First-principles data

short-circuited metal-ferroelectric-metal capacitor of P4mm PbTiO3(001) with SrO-terminated SrRuO3(001) as the metal, thickness 25 cation planes, terminated by TiO2, SrRuO3 in the cubic perovskite structure strained to match the ferroelectric, abrupt junctions, single-domain state by r²SCAN+rVV10 (remark: this method missed its lab check; sensitive to spin; carriers spilled into the film in r2SCAN+rVV10, so barriers and fields reflect a pinned band edge, not the interface; includes any change in the interface's bonding) -> ferroelectric modulation of the electron barrier height (polarisation away from minus towards the electrode) 2.05 eV, n-type SBH difference between polarization states (away from minus toward the electrode, scaled to large film thickness) 3.16 eV, effective electrode screening length (λ_eff) 0.152 Å
a shorted capacitor of polar (Pca21) ZrO2 (001) between Al(111) electrodes, 8 cation planes thick, fcc Al strained to fit the film, abrupt single-domain model, polarization counted from cubic fluorite by TASK on r²SCAN+rVV10 geometries (remark: the same calculation in r2SCAN+rVV10 missed its lab check; the electrode is strained by up to 6.5%; includes any change in the interface's bonding) -> ferroelectric modulation of the electron barrier height (polarisation away from minus towards the electrode) -0.14 eV